First-principles data

IrO2 (#136), P in an interstitial position, lowest-energy P interstitial, CN = 3 O, off-lattice displacement of host Ir, P referenced to gas-phase P2 by r²SCAN (remark: not checked against measurements) => dissolution energy neglecting zero-point vibrations 0.73 eV, solution energy E_sol including zero-point energy 0.82 eV
an extra Rh atom in amorphous Ge2As3Se5, charge 0, mean over cells' lowest sites by DD-PBE0 on r²SCAN geometries (remark: not checked against measurements; a learned potential made the glass; charge or spin leaves the guest in some cells; the guest binds to a flaw of the glass in some cells; the glass settled further in some cells) => E_sol vs. isolated Rh atom -5.13 eV